[PBEsol at r2SCAN's lattice] monoclinic HfO2 (P2_1/c, #14), La–H defect pair (La_Hf–H_i), charge state -2, C1 symmetry: mean distance from H to 2 Hf neighbours (for the defect's H, 96-site cell, one k-point) = 2.083 Å